When Ti12Mo2FeNi (Cmmm) is calculated with BEEF-vdW (remark: doubtful: it includes the strain energy of another functional's geometry), the ΔH_mix relative to Ti6MoFe (I4/mmm) and Ti6MoNi (I4/mmm) is -5.118 meV/atom.